First-principles data

At the HISS level, C interstitial near the amorphous Al2O3/amorphous InGaZnO4 interface (0.8 Å into the amorphous InGaZnO4 from interface 1, bonded to 1 Ga + 1 O at charge +2) (remark: one site in one model; shallow levels aren't counted) shows a stable charge q between the valence and conduction band edges of a-InGaZnO4 of 2 e.